First-principles data

Al in Fm-3m, Mn-F pair (Mn on Al's site and F off-centre on a vacant Al site), 108-site supercell by PBEsol on rescaled r²SCAN geometries (remark: not checked against measurements; may include binding to the vacancy beside F; may not be converged with the k-mesh; only an order of magnitude, with no vibrational entropy) -> log10 of the equilibrium pairing constant (the pairs' concentration over the product of the lone atoms', all per host atom, in dilute solution at 100 °C) 1.9, log10 of the equilibrium pairing constant (the pairs' concentration over the product of the lone atoms', all per host atom, in dilute solution at 400 °C) 1.5
NiSi in #62, arsenic–oxygen pair, where arsenic replaces silicon and oxygen is displaced from the center of a vacant nickel site,, isostructural with MnP, 96 atomic sites per supercell by RPBE on rescaled r²SCAN geometries (remark: not checked against measurements; may include binding to the vacancy beside O; only an order of magnitude, with no vibrational entropy) -> log10 of the equilibrium pairing constant (the pairs' concentration over the product of the lone atoms', all per host atom, in dilute solution at 100 °C) 6.8, log10 of the equilibrium pairing constant (the pairs' concentration over the product of the lone atoms', all per host atom, in dilute solution at 400 °C) 3.9
Cu in #225, complex of two molybdenum atoms replacing two copper atoms, supercell, N_sites = 108 by PBEsol on rescaled r²SCAN geometries (remark: not checked against measurements; the interaction reaches far, so further shells and periodic images may matter; only an order of magnitude, with no vibrational entropy) -> log10 of the equilibrium pairing constant (the pairs' concentration over the product of the lone atoms', all per host atom, in dilute solution at 100 °C) 15.5, log10 of the equilibrium pairing constant (the pairs' concentration over the product of the lone atoms', all per host atom, in dilute solution at 400 °C) 8.9
Ru in #194, interstitial O paired with W substituting for Ru, supercell, N_sites = 96 by PBEsol on rescaled r²SCAN geometries (remark: not checked against measurements; the interaction reaches far, so further shells and periodic images may matter; only an order of magnitude, with no vibrational entropy) -> log10 of the equilibrium pairing constant (the pairs' concentration over the product of the lone atoms', all per host atom, in dilute solution at 100 °C) 5.3, log10 of the equilibrium pairing constant (the pairs' concentration over the product of the lone atoms', all per host atom, in dilute solution at 400 °C) 3.2